Calculated properties

[ωB97M-V/SMD//B3LYP-D4 with no outer waters] aqueous conversion of [WO3(C3H4O3)]²⁻ (distorted trigonal bipyramidal, singlet, ligand bound by 1 alcohol O and 1 carboxyl O) to [WO3(C3H4O3)(H2O)]²⁻ (octahedral, singlet, ligand bound by 1 alcohol O and 1 carboxyl O), balanced by liquid water; ligand, in any protonation state: L-lactate (remark: not checked against measurements): standard Gibbs energy change at 25 °C = 21.0 kJ/mol
[DFT (r2SCAN)] Al diffusion along the coincidence interface of Cu(111) with Al-terminated wurtzite AlN(0001), 13:9 supercell match, relative rotation 13.9°, with the strain (-2.2% and -2.2%) applied to AlN (remark: this method missed its lab check; an idealized interface): energy of the substitutional Al above the most stable state of Al there = 0.00 eV, energy of the pair of substitutional Al and a vacancy on Cu sites above the most stable state of Al there = 1.08 eV
[DFT-PBEsol] InGaZnO4 (amorphous, surface OH: 6.9 nm⁻²), band of the torsion of OH bonded to Ga (one mode per cell) at the reacting site before the step O-H* + AlMe3 → O-AlMe2* + CH4, 1.2 nm² surface cell (remark: such values missed their lab check in r2SCAN+rVV10; one small patch, and a learned potential made the glass): harmonic wavenumber = 576 cm-1
[rev-vdW-DF2] SiCl4 on Si-terminated NiSi2(111) with 15.6 preadsorbed Si atoms per nm², supercell area of 1.15 nm²: net Bader charge on the adsorbate = -0.05 e, work function change on adsorption = -0.13 eV, highest harmonic wavenumber of the adsorbate = 593 cm-1
[B2GP-PLYP-D3(BJ)//ωB97X-D3(BJ)] gas-phase dissociation CoCp(C2Me2) → CoCp + MeC≡CMe, C2Me2: 2-butyne (remark: not checked against measurements; a ground state's spin is unsure; spin-contaminated): bond dissociation energy at 0 K = 1.60 eV
[DD-PBE0 on HSE06 geometries] rutile tin dioxide, defect pair of Ga incorporated on the Sn sublattice and an O vacancy defect, charge +2, spin 1/2, about Cs symmetry, nucleus: O with 1 Ga at 2.19 Å and 2 Sn at 2.20 to 2.21 Å, with the most spin: isotropic ¹⁷O hyperfine coupling a = -52.9 MHz, axial ¹⁷O hyperfine coupling b (A∥ = a + 2b) = -132 MHz, quadrupole coupling eQVzz/h of ¹⁷O = -13.2 MHz, net spin on the atom (in its Voronoi cell) = 0.903 electrons
[PW6B95-D3(BJ)//ωB97X-D3(BJ)] pre-reactive complex of the gas-phase protonolysis reaction Ti(CH3CH(CH3)O)4 + CH3OH -> Ti(CH3CH(CH3)O)3(CH3O) + CH3CH(CH3)OH, spin singlet (remark: not checked against measurements): enthalpy at 298 K relative to the separated reactants = -30.9 kJ/mol
[r²SCAN+rVV10] bare Cu2O(111) surface, reaction CuCl(NH3)* + NH3(g) → CuCl(NH3)2* at a top Cu atom (originally bonded to 1 O), 1.24 nm² supercell (remark: not checked against measurements; a state may be metastable; another spin state is close in energy; its electronic state is in doubt): reaction energy of the ligand's uptake = -0.87 eV